Computed values

r²SCAN predicts that the neutral In vacancy in InBPAs (Pmm2, no. 25) (32-atom supercell) has an electronic DOS in a window of about ±0.4 eV centered on the Fermi energy of 0.158 states/eV per atom.
r²SCAN gives ordered Ta₀.₂₅Nb₀.₇₅CoP (Pm, no. 6) an electronic DOS in a window of about ±0.4 eV centered on the Fermi energy of 0.672 states/eV per atom and an enthalpy of mixing ΔH_mix from the Pnma end members TaCoP and NbCoP of -1.313 meV atom⁻¹.
r²SCAN gives a Ge substitutional on Al in Al₂Ru₃Mo (P4/mmm, no. 123) (1-in-8 replacement) an electronic DOS in a window of about ±0.4 eV centered on the Fermi energy of 0.541 states/eV per atom.
HISS gives a neutral Pt vacancy (site 2 of 4) in Pt2GeSi (Pmc21) (32-atom cell) an electronic DOS in a window of about ±0.4 eV centered on the Fermi energy of 0.198 states/eV per atom.
HSE06 gives Al₈CuPt₂Ru (P422, no. 89) (remark: doubtful: the cells may differ in a second way, such as a distortion that only some of them made, so their differences needn't come from the stated change) an electronic DOS in a window of about ±0.4 eV centered on the Fermi energy of 0.361 states/eV per atom.
HSE06 predicts that a Bi substitutional on Ta in PdTa (P4/nmm, no. 129) (1-in-16 replacement) has an electronic DOS in a window of about ±0.4 eV centered on the Fermi energy of 0.368 states/eV per atom.
optB86b-vdW predicts that Mo₃WTaN₅ (P3m1, no. 156) has an electronic DOS in a window of about ±0.4 eV centered on the Fermi energy of 0.509 states/eV per atom.
optPBE-vdW predicts that WNbS₃Te (Pmm2, no. 25) has an electronic DOS in a window of about ±0.4 eV centered on the Fermi energy of 0.475 states/eV per atom.
r²SCAN predicts that ordered Hf₄.₅Ti₁.₅Ga₂N (I4mm, no. 107) has an electronic DOS in a window of about ±0.4 eV centered on the Fermi energy of 0.881 states/eV per atom and an enthalpy of mixing ΔH_mix from the P4/mmm end members Ti₆Ga₂N and Hf₆Ga₂N of 3.882 meV atom⁻¹.
HSE06 predicts that a neutral Se vacancy (site 6 of 10) in Nb4WSe10 (Cm) (45-atom cell) has an electronic DOS in a window of about ±0.4 eV centered on the Fermi energy of 0.469 states/eV per atom.
r²SCAN gives the neutral W vacancy (site 2 of 3) in MoW₆Ta (Cmmm, no. 65) (32-atom supercell) an electronic DOS in a window of about ±0.4 eV centered on the Fermi energy of 0.447 states/eV per atom.
HSE06 predicts that the neutral Ge vacancy in Cu₅Pt₂Ge (Pbam, no. 55) (32-atom supercell) has an electronic DOS in a window of about ±0.4 eV centered on the Fermi energy of 0.229 states/eV per atom.